Computed values

* CsH2N (P21/m), (010) surface, 10.4 Å film: HSE12s electron affinity 0.92 eV
* CsCuBr₃ (100) (No. 139), film 14.6 angstroms in thickness: r2SCAN electron affinity 5.85 eV
* Sc₂BiSbTe₆ (No. 8), isolated sheet, 2 layers thick: HSE06+D3 (remark: doubtful) electron affinity 4.31 eV
* ordered Ga₁.₅Al₀.₅Se₀.₅Te₂.₅ (010) (No. 8), film 8.3 angstroms in thickness: HSE06 electron affinity 3.76 eV